Simulation summary

compound; space group; theory; result; measured
rhombohedral Pb3Te4; R-3m, no. 166; r²SCAN+rVV10; lowest antisite pair formation energy -0.33 eV; -
beta-Ga2O3; C2/m, no. 12; DD-RSH-CAM with spin-orbit coupling; calculated electronic band gap 5.67 eV; band gap = 4.9 eV (direct)